Computed values

We ran r²SCAN on orthorhombic Mo₃Rh₄Co (space group Cmm2, No. 35) and found that its DOS near EF (about ±0.2 eV) is 1.031 states/eV per atom. When tetragonal Sc₂PtAl₄Ge₂ (space group I4/mmm, No. 139) is calculated with TPSS, the DOS near EF (about ±0.2 eV) is 0.402 states/eV per atom. We ran r²SCAN on orthorhombic Zn₂GaMg (space group Pmma, No. 51) (+2% uniaxial strain along [001]) and found that its DOS near EF (about ±0.2 eV) is 0.301 states/eV per atom, its strain energy is 2.216 meV atom⁻¹ and its axial stress under uniaxial loading (tensile positive) is 2.251 GPa. When hexagonal Sc₃Pd₂GaSn₃ (space group P6̄, No. 174) is calculated with HSE06, the DOS near EF (about ±0.2 eV) is 0.350 states/eV per atom. When monoclinic Ga₃BN₃P (space group Cm, No. 8) (at 6 GPa) is calculated with BEEF-vdW, the DOS near EF (about ±0.2 eV) is 0.031 states/eV per atom. When LiMgPtBi (space group F-43m) is calculated with BLYP, the DOS near EF (about ±0.2 eV) is 0.265 states/eV per atom and the mean carrier speed at the Fermi energy is 6.290 10⁵ m/s. We ran r²SCAN+rVV10 on tetragonal CuCoSe₂ (space group P4̄m2, No. 115) (on the lattice of MnCoSe2) (remark: doubtful: it relaxed to a cell whose proportions differ from the given one's by over 8%) and found that its DOS near EF (about ±0.2 eV) is 0.670 states/eV per atom, its mean carrier speed at the Fermi energy is 2.543 10⁵ m/s, its electron spin polarization in an energy window around EF is -11.12 %, its arithmetic mean of the Voigt and Reuss shear moduli is 9.53 GPa, its Hill-averaged Young's modulus is 23.20 GPa and its elastic constant C11 is 60.86 GPa. When HfZrIr2Co2In2 (space group P-4m2) (-1.6% biaxial strain in the (001) plane) is calculated with PBEsol, the DOS near EF (about ±0.2 eV) is 0.483 states/eV per atom, the electron spin polarization in an energy window around EF is 29.31 %, the maximum local spin moment is 0.898 μ_B, the magnetocrystalline anisotropy per atom (positive favours an easy axis over an easy plane) is -0.086 meV atom⁻¹, the magneto-crystalline anisotropy energy (MAE) per volume (positive values favour an easy axis) is -0.873 MJ/m³ and the orbital part of the moment on the most strongly magnetic element is 0.019 μ_B.